Simulation summary

antifluorite dirhodium phosphide
functional: DFT-r2SCAN
relative energy E_rel of the rutile-type polymorph: 350 meV atom⁻¹